Relaxed structures from a DFT study of CH2CH2I adsorbed on Mo(110) precovered with 8.9 Cl per nm²

They can include metastable forms and reference structures, such as a clean host or a free molecule. Learned potentials proposed many of the starting structures, and made any amorphous part.

A slab (C2Cl10H4IMo64), relaxed in rev-vdW-DF2 with the first 32 atoms held:
81
Lattice="10.9074 0 0 -3.6358 10.2836 0 0 0 25" pbc="T T F"
Mo 0 0 6
Mo 2.727 0 6
Mo 5.454 0 6
Mo 8.181 0 6
Mo -0.909 2.571 6
Mo 1.818 2.571 6
Mo 4.545 2.571 6
Mo 7.272 2.571 6
Mo -1.818 5.142 6
Mo 0.909 5.142 6
Mo 3.636 5.142 6
Mo 6.363 5.142 6
Mo -2.727 7.713 6
Mo 0 7.713 6
Mo 2.727 7.713 6
Mo 5.454 7.713 6
Mo 0.909 1.285 8.226
Mo 3.636 1.285 8.226
Mo 6.363 1.285 8.226
Mo 9.089 1.285 8.226
Mo 0 3.856 8.226
Mo 2.727 3.856 8.226
Mo 5.454 3.856 8.226
Mo 8.181 3.856 8.226
Mo -0.909 6.427 8.226
Mo 1.818 6.427 8.226
Mo 4.545 6.427 8.226
Mo 7.272 6.427 8.226
Mo -1.818 8.998 8.226
Mo 0.909 8.998 8.226
Mo 3.636 8.998 8.226
Mo 6.363 8.998 8.226
Mo 9.986 2.549 10.353
Mo 0.917 5.14 10.429
Mo 0.034 7.706 10.431
Mo 2.718 7.706 10.382
Mo 4.535 10.265 10.399
Mo 2.715 0.014 10.536
Mo 5.437 0.016 10.475
Mo 1.796 2.572 10.485
Mo 4.544 2.576 10.546
Mo 7.265 2.576 10.463
Mo 3.622 5.137 10.459
Mo 6.368 5.143 10.524
Mo -1.803 5.156 10.45
Mo -2.731 7.725 10.516
Mo 5.467 7.715 10.459
Mo 7.265 10.282 10.491
Mo 3.654 9.005 12.448
Mo 9.106 1.316 12.517
Mo -0.103 3.676 12.479
Mo 3.609 1.316 12.624
Mo -0.887 6.399 12.643
Mo 4.539 6.449 12.636
Mo 7.304 6.432 12.649
Mo 1.874 6.649 12.6
Mo -1.676 8.899 12.606
Mo 5.448 3.877 12.664
Mo 8.138 3.868 12.671
Mo 2.663 3.966 12.724
Mo 6.431 1.265 12.771
Mo 0.906 9.002 12.805
Mo 6.343 9.076 12.81
Mo 0.856 1.23 12.854
Cl 0.895 5.04 14.285
Cl 4.535 10.144 14.493
Cl 4.862 0.462 14.585
Cl 2.403 2.212 14.609
Cl -0.727 2.32 14.584
Cl 6.779 3.001 14.624
Cl 4.165 4.795 14.612
Cl 8.665 5.659 14.638
Cl 5.968 7.294 14.575
Cl -2.813 9.654 14.642
H 2.395 6.948 14.652
C 1.793 7.9 14.677
H 2.568 8.597 15.025
H -0.119 7.139 15.492
C 0.723 7.795 15.728
H 0.343 8.769 16.053
I 1.533 6.928 17.608

A slab (C2Cl10H4IMo64), relaxed in rev-vdW-DF2 with the first 32 atoms held:
81
Lattice="10.9074 0 0 -3.6358 10.2836 0 0 0 25" pbc="T T F"
Mo 0 0 6
Mo 2.727 0 6
Mo 5.454 0 6
Mo 8.181 0 6
Mo -0.909 2.571 6
Mo 1.818 2.571 6
Mo 4.545 2.571 6
Mo 7.272 2.571 6
Mo -1.818 5.142 6
Mo 0.909 5.142 6
Mo 3.636 5.142 6
Mo 6.363 5.142 6
Mo -2.727 7.713 6
Mo 0 7.713 6
Mo 2.727 7.713 6
Mo 5.454 7.713 6
Mo 0.909 1.285 8.226
Mo 3.636 1.285 8.226
Mo 6.363 1.285 8.226
Mo 9.089 1.285 8.226
Mo 0 3.856 8.226
Mo 2.727 3.856 8.226
Mo 5.454 3.856 8.226
Mo 8.181 3.856 8.226
Mo -0.909 6.427 8.226
Mo 1.818 6.427 8.226
Mo 4.545 6.427 8.226
Mo 7.272 6.427 8.226
Mo -1.818 8.998 8.226
Mo 0.909 8.998 8.226
Mo 3.636 8.998 8.226
Mo 6.363 8.998 8.226
Mo 7.269 2.582 10.329
Mo 0.004 7.706 10.341
Mo 5.463 0.003 10.422
Mo -1.817 5.141 10.421
Mo 6.379 5.151 10.448
Mo 2.714 7.729 10.437
Mo -0.892 10.282 10.44
Mo 8.185 0.005 10.508
Mo -0.903 2.565 10.509
Mo 1.84 2.553 10.53
Mo 4.551 2.565 10.461
Mo 0.924 5.141 10.51
Mo 3.617 5.147 10.527
Mo 5.467 7.706 10.512
Mo 8.184 7.698 10.454
Mo 10.885 0.015 10.563
Mo 6.557 1.421 12.498
Mo 8.093 3.669 12.533
Mo -0.763 6.522 12.521
Mo 0.874 8.783 12.504
Mo -0.077 3.776 12.627
Mo 5.461 3.882 12.594
Mo 4.448 6.491 12.624
Mo -1.8 8.99 12.605
Mo 3.753 1.2 12.707
Mo 0.983 1.272 12.686
Mo 2.743 3.859 12.732
Mo 7.379 6.321 12.731
Mo 3.63 8.999 12.698
Mo 6.387 8.958 12.655
Mo 1.932 6.272 12.877
Mo 9.197 1.179 13.027
Cl -1.806 5.129 14.326
Cl 1.936 10.194 14.279
Cl 2.314 0.297 14.596
Cl 7.594 2.339 14.638
Cl 4.194 2.866 14.573
Cl 5.731 5.667 14.55
Cl 0.429 7.475 14.596
Cl 7.762 8.054 14.562
Cl -0.15 2.232 14.706
Cl 5.068 9.594 14.699
H 1.977 3.796 14.817
C 1.858 4.901 14.773
H 0.787 5.017 14.986
H 3.714 5.228 15.896
C 2.657 5.494 15.897
H 2.538 6.575 16.019
I 1.953 4.684 17.842

A slab (C2Cl10H4IMo64), relaxed in rev-vdW-DF2 with the first 32 atoms held:
81
Lattice="10.9074 0 0 -3.6358 10.2836 0 0 0 25" pbc="T T F"
Mo 0 0 6
Mo 2.727 0 6
Mo 5.454 0 6
Mo 8.181 0 6
Mo -0.909 2.571 6
Mo 1.818 2.571 6
Mo 4.545 2.571 6
Mo 7.272 2.571 6
Mo -1.818 5.142 6
Mo 0.909 5.142 6
Mo 3.636 5.142 6
Mo 6.363 5.142 6
Mo -2.727 7.713 6
Mo 0 7.713 6
Mo 2.727 7.713 6
Mo 5.454 7.713 6
Mo 0.909 1.285 8.226
Mo 3.636 1.285 8.226
Mo 6.363 1.285 8.226
Mo 9.089 1.285 8.226
Mo 0 3.856 8.226
Mo 2.727 3.856 8.226
Mo 5.454 3.856 8.226
Mo 8.181 3.856 8.226
Mo -0.909 6.427 8.226
Mo 1.818 6.427 8.226
Mo 4.545 6.427 8.226
Mo 7.272 6.427 8.226
Mo -1.818 8.998 8.226
Mo 0.909 8.998 8.226
Mo 3.636 8.998 8.226
Mo 6.363 8.998 8.226
Mo 9.985 2.54 10.361
Mo 0.907 5.141 10.437
Mo 3.615 5.142 10.448
Mo 0.038 7.705 10.435
Mo 2.724 7.711 10.393
Mo 5.469 7.714 10.441
Mo 4.531 10.271 10.402
Mo 0.001 0.002 10.468
Mo 2.722 0.015 10.531
Mo 5.442 0.021 10.485
Mo 1.791 2.577 10.482
Mo 4.544 2.577 10.546
Mo 7.263 2.572 10.485
Mo 6.357 5.144 10.513
Mo -1.809 5.155 10.458
Mo -2.71 7.707 10.5
Mo -0.135 3.659 12.493
Mo 3.669 9.031 12.458
Mo 3.598 1.332 12.616
Mo 9.096 1.256 12.581
Mo 8.114 3.833 12.614
Mo 4.553 6.453 12.643
Mo 1.876 6.665 12.605
Mo -1.664 8.898 12.606
Mo 6.421 9.018 12.648
Mo 5.426 3.897 12.662
Mo 2.655 3.981 12.71
Mo -0.897 6.388 12.661
Mo 7.299 6.428 12.673
Mo 0.843 1.21 12.846
Mo 0.913 9.014 12.809
Mo 6.406 1.262 12.861
Cl 0.865 5.057 14.271
Cl 7.929 0.041 14.523
Cl 4.786 0.471 14.605
Cl 2.379 2.246 14.589
Cl -0.725 2.306 14.59
Cl 6.761 3.079 14.622
Cl 4.142 4.833 14.612
Cl 5.907 7.39 14.561
Cl -2.773 9.662 14.647
Cl 8.659 5.799 14.701
H 2.399 6.965 14.65
C 1.79 7.912 14.681
H 2.56 8.611 15.03
H -0.113 7.136 15.51
C 0.729 7.793 15.741
H 0.348 8.762 16.078
I 1.564 6.915 17.601

A slab (C2Cl10H4IMo64), relaxed in rev-vdW-DF2 with the first 32 atoms held:
81
Lattice="10.9074 0 0 -3.6358 10.2836 0 0 0 25" pbc="T T F"
Mo 0 0 6
Mo 2.727 0 6
Mo 5.454 0 6
Mo 8.181 0 6
Mo -0.909 2.571 6
Mo 1.818 2.571 6
Mo 4.545 2.571 6
Mo 7.272 2.571 6
Mo -1.818 5.142 6
Mo 0.909 5.142 6
Mo 3.636 5.142 6
Mo 6.363 5.142 6
Mo -2.727 7.713 6
Mo 0 7.713 6
Mo 2.727 7.713 6
Mo 5.454 7.713 6
Mo 0.909 1.285 8.226
Mo 3.636 1.285 8.226
Mo 6.363 1.285 8.226
Mo 9.089 1.285 8.226
Mo 0 3.856 8.226
Mo 2.727 3.856 8.226
Mo 5.454 3.856 8.226
Mo 8.181 3.856 8.226
Mo -0.909 6.427 8.226
Mo 1.818 6.427 8.226
Mo 4.545 6.427 8.226
Mo 7.272 6.427 8.226
Mo -1.818 8.998 8.226
Mo 0.909 8.998 8.226
Mo 3.636 8.998 8.226
Mo 6.363 8.998 8.226
Mo 8.18 -0.001 10.448
Mo 7.26 2.555 10.393
Mo 9.985 2.582 10.448
Mo -1.808 5.157 10.396
Mo 0.009 7.726 10.378
Mo 1.8 10.258 10.395
Mo 10.887 0.014 10.547
Mo 1.802 2.585 10.547
Mo 4.544 2.57 10.451
Mo 0.909 5.144 10.453
Mo 3.657 5.127 10.548
Mo 6.377 5.133 10.453
Mo -2.726 7.714 10.455
Mo 2.724 7.714 10.464
Mo 5.473 7.701 10.548
Mo -0.907 10.282 10.467
Mo 6.35 1.27 12.465
Mo 8.183 3.86 12.477
Mo -0.882 6.468 12.484
Mo 0.857 1.323 12.637
Mo 2.727 3.855 12.639
Mo 4.595 6.393 12.637
Mo 6.359 8.999 12.639
Mo 3.704 1.244 12.673
Mo 1.758 6.517 12.657
Mo -1.713 8.971 12.659
Mo 0.927 9.027 12.685
Mo 3.575 9.048 12.669
Mo 9.042 1.334 12.772
Mo 5.519 3.825 12.783
Mo -0.059 3.896 12.763
Mo 7.332 6.382 12.775
Cl 2.112 0.41 14.521
Cl 7.184 2.47 14.499
Cl -1.753 5.258 14.502
Cl 3.312 7.276 14.518
Cl -0.39 2.212 14.65
Cl 3.981 2.912 14.594
Cl 1.459 4.816 14.569
Cl 7.681 8.131 14.572
Cl 5.046 9.874 14.591
Cl 5.842 5.518 14.652
C 1.205 9.426 14.925
H 4.493 0.153 15.179
H 2.274 9.437 15.177
H 0.849 7.376 15.618
H -0.608 8.411 15.627
C 0.48 8.398 15.731
I 0.742 8.752 17.926

A slab (Cl10Mo64), relaxed in rev-vdW-DF2 with the first 32 atoms held:
74
Lattice="10.9074 0 0 -3.6358 10.2836 0 0 0 25" pbc="T T F"
Mo 0 0 6
Mo 2.727 0 6
Mo 5.454 0 6
Mo 8.181 0 6
Mo -0.909 2.571 6
Mo 1.818 2.571 6
Mo 4.545 2.571 6
Mo 7.272 2.571 6
Mo -1.818 5.142 6
Mo 0.909 5.142 6
Mo 3.636 5.142 6
Mo 6.363 5.142 6
Mo -2.727 7.713 6
Mo 0 7.713 6
Mo 2.727 7.713 6
Mo 5.454 7.713 6
Mo 0.909 1.285 8.226
Mo 3.636 1.285 8.226
Mo 6.363 1.285 8.226
Mo 9.089 1.285 8.226
Mo 0 3.856 8.226
Mo 2.727 3.856 8.226
Mo 5.454 3.856 8.226
Mo 8.181 3.856 8.226
Mo -0.909 6.427 8.226
Mo 1.818 6.427 8.226
Mo 4.545 6.427 8.226
Mo 7.272 6.427 8.226
Mo -1.818 8.998 8.226
Mo 0.909 8.998 8.226
Mo 3.636 8.998 8.226
Mo 6.363 8.998 8.226
Mo 7.266 2.575 10.343
Mo -1.813 5.141 10.441
Mo 0.907 5.151 10.45
Mo -0.004 7.716 10.357
Mo 2.717 7.712 10.449
Mo 1.82 10.28 10.441
Mo 2.745 -0.001 10.457
Mo 8.182 0 10.515
Mo -0.909 2.569 10.515
Mo 1.831 2.553 10.511
Mo 4.556 2.555 10.465
Mo 3.647 5.134 10.472
Mo 6.382 5.137 10.465
Mo -2.72 7.695 10.458
Mo 5.476 7.706 10.512
Mo 10.883 0.017 10.568
Mo 6.519 1.435 12.533
Mo 8.091 3.659 12.533
Mo -0.754 6.528 12.543
Mo 0.867 8.819 12.543
Mo 2.647 3.917 12.605
Mo 5.438 3.867 12.625
Mo 4.461 6.482 12.605
Mo -1.789 8.977 12.631
Mo 3.759 1.228 12.742
Mo 0.96 1.272 12.665
Mo -0.018 3.826 12.687
Mo 1.95 6.334 12.682
Mo 7.366 6.329 12.741
Mo 3.658 9.025 12.686
Mo 6.393 8.955 12.665
Mo 9.197 1.208 13.04
Cl -1.771 5.117 14.329
Cl 1.851 10.253 14.331
Cl 2.274 0.292 14.589
Cl 3.846 3.05 14.567
Cl 5.675 5.645 14.568
Cl 0.713 7.21 14.622
Cl 7.755 8.041 14.589
Cl -0.109 2.303 14.703
Cl 7.573 2.357 14.654
Cl 5.062 9.616 14.703
